{"compound": "low-density amorphous InGaZnO4 (5.24 g/cm³)", "system": "Zn atom (neighbours O at 1.95, 2.03 and 2.09 Å; H at 1.53 Å; nearest metal Zn at 2.96 Å; 1.53 Å from the defect) at an O vacancy holding one H (charge -1; as H on metal; the missing O was bonded to 2 In and 1 Zn; nearest metals In at 1.6 Å, In at 1.8 Å, Zn at 2.2 Å, Zn at 2.6 Å and In at 3.4 Å)", "method": "LAK on r2SCAN geometries", "remark": "such values missed their lab check; a learned potential made the glass; metals trap two of the electrons, and in HSE06 such forms are almost never as stable as charge +1", "⁶⁷Zn C_Q [MHz]": -33.4, "EFG tensor asymmetry": 0.63}